Simulation summary

Task: estimate the DFT-r2SCAN result for Na2AgAuSe2 (space group C2/m, monoclinic).
Answer: static dielectric constant 7.5

Task: estimate the r2SCAN+U, with HSE06's ε∞ result for FeAl2V3O12 (space group C2/m, monoclinic).
Answer: static dielectric constant 27.1

Q: What does PBEsol+U give for CaCrP2O7 (space group P-1, triclinic)?
A: The static dielectric constant is 8.3.

Task: estimate the DFT-r2SCAN result for SiC3 (space group P63mc, hexagonal).
Answer: static dielectric constant 8.0

Q: What does DFT-r2SCAN give for BaMg3GeN4 (space group Cm, monoclinic)?
A: The static dielectric constant is 15.9.

Q: What does DFT-r2SCAN give for La3ScAl2O9 (space group P-3c1)?
A: The static dielectric constant is 30.1.

Task: estimate the DFT-HSE06 result for wolframite indium orthotantalate (space group P2/c, monoclinic).
Answer: static dielectric constant 16.9

Task: estimate the DFT-r2SCAN result for Mg2W3O8 (space group P63mc, hexagonal).
Answer: static dielectric constant 10.1

Q: What does r2SCANh give for Li2TiMoO6 (space group R3)?
A: The static dielectric constant is 21.9.

Q: What does r2SCANh give for La3SiN4F (space group Pnma, orthorhombic)?
A: The static dielectric constant is 28.4.

Q: What does DFT-r2SCAN give for triclinic tungstia (space group P-1, triclinic)?
A: The static dielectric constant is 41.1.
Experiment gives WO3 (P21/c) a static permittivity of 300.

Task: estimate the r2SCANh result for LiTiOF3 (space group P21).
Answer: static dielectric constant 23.8